Simulation summary

r2SCAN with semicore states predicts that an O atom (bonded to 2 In and 2 Zn at 2.02 to 2.20 Å) in amorphous InGaZnO4 of low density (4.75 g/cm³) (defect-free, quenched sample 7) (remark: such values missed their lab check; a learned potential made the glass) has a ¹⁷O quadrupole coupling C_Q (eQV_zz/h) of 2.14 MHz. r2SCAN+rVV10 predicts that a C atom (bonded to H, O and C) of intact adsorbed MeCHO on dried amorphous SiO2, with strained, exposed Si and 1.4 free OH per nm² (coverage 0.69 per nm²) (remark: one small patch, and a learned potential made the glass; the surface is metastable, as it has a lower form; at best metastable, as a reacted form is lower) has a bonded C–H distance of 1.10 Å, a bonded C–O distance of 1.24 Å, a d(C–C) of 1.46 Å and a vertical offset Δz from the highest non-H atom of the pre-adsorption surface of 0.9 Å.